Simulation summary

crystal	space group	theory	remark	top optical phonon [cm⁻¹]
Bi4SbO4Br	C2/m	MACE-MPA-0 (machine-learned potential)	without LO-TO splitting	434